Simulation summary

crystal  case  theory  0 K thermochemical threshold energy [eV]
gas-phase dissociative ionization e⁻ + 1,2,4,5-C6H2F4 → C6HF4 (SMILES Fc1[c]c(F)c(F)cc1F) + H⁺ + 2 e⁻  parent molecule: 1,2,4,5-tetrafluorobenzene  ωB97M-V//ωB97X-D3(BJ)  18.53